First-principles data

rev-vdW-DF2 run on amorphous SiO2 with 4.1 OH per nm², band of the torsion of CH3 bonded to N (mixed with the skeletal bend at Si bonded to two C, N and O; skeletal bend at Si bonded to four O; 2 modes per cell) at the reacting site after the step O-H* + SiMe3(NMe2) → O-SiMe2(NMe2)* + CH4, 1.5 nm² cell (remark: such values missed their lab check in r2SCAN+rVV10; one small patch, and a learned potential made the glass; the product may have lower forms; less sure, as it couples to atoms that were held) finished: intensity-weighted band centre (harmonic) = 273 cm^-1